Simulation summary

Within r2SCAN, an In atom (bonded to 5 O; 3.19 Å from the defect) at interstitial H (charge -1; as a hydroxyl; nearest metals In at 2.5 Å, In at 2.7 Å, Ga at 2.8 Å, In at 2.8 Å and In at 2.9 Å) in non-crystalline In–Ga–Zn oxide with [In]:[Ga]:[Zn] = 2:2:1 (remark: such values missed their lab check, which had only other elements; a learned potential made the glass; metals trap two of the electrons, and in HSE06 such forms are almost never as stable as charge +1) is found to have a quadrupole coupling C_Q of ¹¹⁵In of -68 MHz and a field-gradient asymmetry η of 0.83.
Within LAK on r2SCAN geometries, an In atom (bonded to 6 O; 2.64 Å from the defect) at interstitial H (charge -1; as a hydroxyl; nearest metals In at 2.6 Å, In at 2.6 Å, Zn at 2.7 Å, Zn at 2.8 Å and Zn at 3.0 Å) in amorphous In-Ga-Zn oxide (In:Ga:Zn = 2:1:2) (remark: such values missed their lab check, which had only other elements; a learned potential made the glass; it may ionize in a larger cell; metals trap two of the electrons, and in HSE06 such forms are almost never as stable as charge +1; includes a lasting rearrangement of the glass) is found to have a quadrupole coupling C_Q of ¹¹⁵In of 106 MHz.
Within r2SCAN, an In atom (neighbours O at 2.12, 2.15, 2.16, 2.21 and 2.31 Å; H at 1.88 Å; nearest metal In at 3.02 Å; 1.88 Å from the defect) at an O vacancy holding two H (charge 0; as two H on metals; the missing O was bonded to 3 In and 1 Zn; nearest metals In at 1.9 Å, In at 2.5 Å, In at 2.5 Å, Zn at 2.6 Å and In at 3.6 Å) in non-crystalline In–Ga–Zn oxide with [In]:[Ga]:[Zn] = 5:1:3 (remark: such values missed their lab check, which had only other elements; a learned potential made the glass) is found to have a quadrupole coupling C_Q of ¹¹⁵In of 182 MHz and a field-gradient asymmetry η of 0.34.
An In atom (bonded to 5 O at 2.06 to 2.34 Å) in non-crystalline InGaZnO4 (melt-quench model no. 5, without defects) was studied in r2SCAN (remark: such values missed their lab check, which had only other elements; a learned potential made the glass), where its quadrupole coupling C_Q of ¹¹⁵In equals 195 MHz and its field-gradient asymmetry η equals 0.40.
Within LAK on r2SCAN geometries, an In atom (bonded to 5 O and 1 H; to 6 O without the defect; 1.94 Å from the defect) at an O vacancy holding two H (charge +2; as one H on metal and a hydroxyl; the missing O was bonded to 3 In; nearest metals In at 1.9 Å, In at 2.1 Å, In at 2.3 Å, In at 3.1 Å and Ga at 3.3 Å) in amorphous In-Ga-Zn oxide (In:Ga:Zn = 2:1:1) (remark: such values missed their lab check, which had only other elements; a learned potential made the glass) is found to have a quadrupole coupling C_Q of ¹¹⁵In of 81 MHz.
Within LAK on r2SCAN geometries, an In atom (bonded to 6 O; 3.32 Å from the defect) at an O vacancy holding one H (charge +1; as H on metal; the missing O was bonded to 1 In and 2 Ga; nearest metals Ga at 2.1 Å, Ga at 2.5 Å, In at 3.1 Å, Ga at 3.2 Å and Ga at 3.6 Å) in In-Ga-O in the amorphous phase (In:Ga at. ratio 2:1) (remark: such values missed their lab check, which had only other elements; a learned potential made the glass) is found to have a quadrupole coupling C_Q of ¹¹⁵In of -225 MHz.
An In atom (bonded to 5 O at 2.06 to 2.22 Å) in amorphous In-Ga-Zn oxide (In:Ga:Zn = 1:1:2) (defect-free, quenched sample 4) was studied in r2SCAN with semicore states (remark: such values missed their lab check, which had only other elements; a learned potential made the glass), where its quadrupole coupling C_Q of ¹¹⁵In equals -286 MHz.
An In atom (with a share of the trapped electrons; neighbours O at 2.13, 2.20, 2.22, 2.28 and 2.59 Å; nearest metal In at 2.87 Å; 2.07 Å from the defect) at an O vacancy (charge 0; the missing O was bonded to 2 In and 2 Ga; nearest metals In at 2.1 Å, In at 2.1 Å, Ga at 2.1 Å, Ga at 2.4 Å and In at 3.5 Å) in amorphous In-Ga-Zn oxide (In:Ga:Zn = 3:2:1) was studied in LAK on r2SCAN geometries (remark: such values missed their lab check, which had only other elements; a learned potential made the glass), where its quadrupole coupling C_Q of ¹¹⁵In equals -249 MHz and its field-gradient asymmetry η equals 0.67.
An In atom (bonded to 6 O; to 5 O without the defect; 2.67 Å from the defect) at interstitial H (charge -1; as a hydroxyl; nearest metals Zn at 2.5 Å, In at 2.5 Å, Zn at 2.6 Å, Zn at 2.6 Å and In at 2.7 Å) in non-crystalline In–Ga–Zn oxide with [In]:[Ga]:[Zn] = 1:1:4 was studied in HSE06 on r2SCAN geometries (remark: such values missed their lab check, which had only other elements; a learned potential made the glass; it may ionize in a larger cell; metals trap two of the electrons, and in HSE06 such forms are almost never as stable as charge +1; includes a lasting rearrangement of the glass), where its quadrupole coupling C_Q of ¹¹⁵In equals 90 MHz.
Within LAK on r2SCAN geometries, an In atom (bonded to 5 O at 2.06 to 2.25 Å) in non-crystalline In–Ga–Zn oxide with [In]:[Ga]:[Zn] = 3:1:2 (melt-quench model no. 5, without defects) (remark: such values missed their lab check, which had only other elements; a learned potential made the glass; the sign means little, as η is near 1) is found to have a quadrupole coupling C_Q of ¹¹⁵In of 258 MHz.
Within HSE06 on r2SCAN geometries, an In atom (bonded to 5 O; 3.85 Å from the defect) at an O vacancy (charge +2; the missing O was bonded to 1 Ga and 3 Zn; nearest metals Zn at 2.2 Å, Ga at 2.5 Å, Zn at 2.6 Å, Zn at 2.7 Å and Zn at 3.4 Å) in non-crystalline In–Ga–Zn oxide with [In]:[Ga]:[Zn] = 1:3:6 (remark: such values missed their lab check, which had only other elements; a learned potential made the glass; the sign means little, as η is near 1) is found to have a quadrupole coupling C_Q of ¹¹⁵In of 209 MHz.
Within HSE06 on r2SCAN geometries, an In atom (bonded to 6 O; to 5 O without the defect; 3.60 Å from the defect) at an O vacancy (charge +2; the missing O was bonded to 2 In, 1 Ga and 1 Zn; nearest metals Ga at 2.3 Å, In at 2.3 Å, In at 2.5 Å, Zn at 2.7 Å and In at 3.6 Å) in non-crystalline In–Ga–Zn oxide with [In]:[Ga]:[Zn] = 4:1:1 (remark: such values missed their lab check, which had only other elements; a learned potential made the glass; includes a lasting rearrangement of the glass) is found to have a quadrupole coupling C_Q of ¹¹⁵In of -179 MHz.
Within HSE06 on r2SCAN geometries, an In atom (bonded to 6 O; 3.69 Å from the defect) at an O vacancy (charge 0; the missing O was bonded to 3 In; nearest metals In at 1.4 Å, In at 2.1 Å, In at 2.4 Å, In at 3.3 Å and In at 3.3 Å) in amorphous In-Zn oxide (In:Zn = 2:1) (remark: such values missed their lab check, which had only other elements; a learned potential made the glass) is found to have a quadrupole coupling C_Q of ¹¹⁵In of -169 MHz.
An In atom (with a share of the trapped electrons; neighbours O at 2.06, 2.21 and 2.24 Å; nearest metal In at 2.84 Å; 4.22 Å from the defect) at interstitial H (charge -1; as a hydroxyl; nearest metals Zn at 2.4 Å, In at 2.6 Å, In at 2.6 Å, In at 3.0 Å and In at 3.0 Å) in amorphous In-Ga-Zn oxide (In:Ga:Zn = 4:2:3) was studied in r2SCAN (remark: such values missed their lab check, which had only other elements; a learned potential made the glass; it may ionize in a larger cell; metals trap two of the electrons, and in HSE06 such forms are almost never as stable as charge +1; includes a lasting rearrangement of the glass), where its quadrupole coupling C_Q of ¹¹⁵In equals -382 MHz and its field-gradient asymmetry η equals 0.71.
An In atom (bonded to 5 O; to 6 O without the defect; 2.32 Å from the defect) at an O vacancy holding one H (charge +1; as H on metal; the missing O was bonded to 4 In; nearest metals In at 2.2 Å, In at 2.2 Å, In at 2.3 Å, In at 2.3 Å and In at 3.4 Å) in amorphous In-Ga-Zn oxide (In:Ga:Zn = 10:1:1) was studied in LAK on r2SCAN geometries (remark: such values missed their lab check, which had only other elements; a learned potential made the glass), where its quadrupole coupling C_Q of ¹¹⁵In equals 272 MHz.
An In atom (bonded to 6 O at 2.05 to 2.39 Å) in non-crystalline In–Ga–Zn oxide with [In]:[Ga]:[Zn] = 1:3:2 (melt-quench model no. 2, without defects) was studied in LAK on r2SCAN geometries (remark: such values missed their lab check, which had only other elements; a learned potential made the glass), where its quadrupole coupling C_Q of ¹¹⁵In equals -299 MHz.
Within r2SCAN, an In atom (bonded to 6 O at 2.14 to 2.41 Å) in amorphous In2O3 (defect-free, quenched sample 4) (remark: such values missed their lab check, which had only other elements; a learned potential made the glass) is found to have a quadrupole coupling C_Q of ¹¹⁵In of -156 MHz and a field-gradient asymmetry η of 0.82.
Within LAK on r2SCAN geometries, an In atom (bonded to 4 O at 2.05 to 2.12 Å) in non-crystalline In–Ga–Zn oxide with [In]:[Ga]:[Zn] = 5:1:6 (melt-quench model no. 4, without defects) (remark: such values missed their lab check, which had only other elements; a learned potential made the glass) is found to have a quadrupole coupling C_Q of ¹¹⁵In of 172 MHz.
Within LAK on r2SCAN geometries, an In atom (bonded to 6 O; 3.34 Å from the defect) at interstitial H (charge +1; as a hydroxyl; nearest metals In at 2.4 Å, In at 2.5 Å, In at 2.6 Å, Ga at 3.1 Å and In at 3.1 Å) in non-crystalline In–Ga–Zn oxide with [In]:[Ga]:[Zn] = 3:1:1 (remark: such values missed their lab check, which had only other elements; a learned potential made the glass) is found to have a quadrupole coupling C_Q of ¹¹⁵In of 202 MHz.
Within HSE06 on r2SCAN geometries, an In atom (neighbours O at 2.06, 2.10, 2.11, 2.14 and 2.17 Å; nearest metal Zn at 3.03 Å; 2.34 Å from the defect) at an O vacancy (charge +2; the missing O was bonded to 4 In; nearest metals In at 2.3 Å, In at 2.3 Å, In at 2.3 Å, In at 2.5 Å and In at 3.3 Å) in amorphous In-Zn oxide (In:Zn = 1:1) (remark: such values missed their lab check, which had only other elements; a learned potential made the glass; the structure isn't a minimum in HSE06; includes a lasting rearrangement of the glass) is found to have a quadrupole coupling C_Q of ¹¹⁵In of 222 MHz and a field-gradient asymmetry η of 0.42.
Within LAK on r2SCAN geometries, an In atom (bonded to 5 O at 2.05 to 2.59 Å) in In-Zn-O in the amorphous phase (In:Zn at. ratio 1:2) (melt-quench model no. 2, without defects) (remark: such values missed their lab check, which had only other elements; a learned potential made the glass) is found to have a quadrupole coupling C_Q of ¹¹⁵In of 278 MHz.
Within r2SCAN with semicore states, an In atom (bonded to 5 O at 2.09 to 2.24 Å) in amorphous In-Ga oxide (In:Ga = 3:1) (defect-free, quenched sample 2) (remark: such values missed their lab check, which had only other elements; a learned potential made the glass) is found to have a quadrupole coupling C_Q of ¹¹⁵In of 287 MHz.
An In atom (bonded to 6 O; to 5 O without the defect; 2.84 Å from the defect) at interstitial H (charge -1; as a hydroxyl; nearest metals In at 2.7 Å, In at 2.8 Å, In at 2.8 Å, In at 2.8 Å and In at 2.9 Å) in amorphous In-Zn oxide (In:Zn = 5:1) was studied in LAK on r2SCAN geometries (remark: such values missed their lab check, which had only other elements; a learned potential made the glass; metals trap two of the electrons, and in HSE06 such forms are almost never as stable as charge +1; includes a lasting rearrangement of the glass), where its quadrupole coupling C_Q of ¹¹⁵In equals 194 MHz.